DFT results

DD-PBE0 on HSE06 geometries gives a substitutional B impurity at the Si site neighboring a substitutional Mg impurity at the Si site in 4H-carborundum [P6_3mc, no. 186] (4H polytype, charge -2, spin 1/2, on the quasi-cubic site of Si and the quasi-cubic site of Si, about C1 symmetry) a total net spin on boron atoms of 0.00 electrons, a total net spin on carbon atoms of 0.89 electrons, a total net spin on magnesium atoms of 0.06 electrons and a total net spin on silicon atoms of 0.05 electrons.
DD-RSH-CAM predicts that a substitutional Ge impurity at the Zn site in ordered Mg0.25Zn0.75Se [P-43m, no. 215] (an ordered alloy) has a Ge–Se nearest-neighbour bond length for charge +2 of 2.37 Å, a magnitude of the Ge displacement from its lattice site for defect charge +2 of 0.01 Å, a Ge–Se nearest-neighbour bond length for charge +1 of 2.53 Å, a magnitude of the Ge displacement from its lattice site for defect charge +1 of 0.00 Å, a Ge–Se nearest-neighbour bond length for charge 0 of 2.65 Å and a magnitude of the Ge displacement from its lattice site for defect charge 0 of 0.02 Å.
r2SCAN molecular dynamics predicts that the Se PKA in tungsten(IV) selenide (2H polytype, bonded to 3 W, 150-atom cell at 0 K, at r2SCAN+rVV10's lattice, kicked about 3° off the line of one of its bonds, away from that neighbour, 98° from pointing at a bonded neighbour, 133° from the c axis, on a line that passes 2.3 Å from the Se atom 3.0 Å ahead, one trajectory after a recoil of 10.9 eV) has a distance between the recoiling atom and its original site 61.47 fs into the recoil of 2.37 Å, a distance between the recoiling atom and its original site 95.54 fs into the recoil of 2.98 Å, a distance between the recoiling atom and its original site 140.54 fs into the recoil of 3.19 Å, a distance between the recoiling atom and its original site 208.04 fs into the recoil of 3.78 Å, a distance between the recoiling atom and its original site 313.04 fs into the recoil of 4.71 Å and a distance between the recoiling atom and its original site 463.04 fs into the recoil of 5.28 Å.
r2SCAN+rVV10 gives one F atom on a free-standing trigonal prismatic (1H) WSe2 monolayer with one top-plane Se atom removed (remark: barely checked against measurements) a binding energy at the most stable site (relative to the free atom, positive if bound) of 4.25 eV, a deepest-site energy with respect to half a F2 molecule of -3.41 eV and a deepest-site energy with respect to the adsorbed atom on the undefected layer of -2.73 eV.